[DFT (PBEsol)] ZnLiAs in P63mc: calculated band gap = 0.58 eV [experiment: ZnLiAs (F-43m): band gap 1.5 eV (direct)]
[SCAN] Bi2SnCaO8 in Cmmm: calculated band gap = 0.00 eV